Simulation summary

* Li2PbPH [Cmcm]: r²SCAN V/N 16.3 Å³ per atom
* LaCuAuGe2 [I-4m2]: PET-MAD-S 1.6 (machine-learned potential) V/N 19.4 Å³ per atom